First-principles data

NbTi3C4 (space group Pm-3m) was studied in r²SCAN, where its calculated band gap equals 0.00 eV.

Within HSE, WBe4N4 (space group R3m) is found to have a calculated band gap of 2.55 eV.

Within r2SCAN+U, HfTi3O8 (space group P-4m2) is found to have a calculated band gap of 2.67 eV.

ordered Cs0.5Li0.5CaTcO5 (space group P4/nmm) was studied in r²SCAN, where its calculated band gap equals 1.20 eV.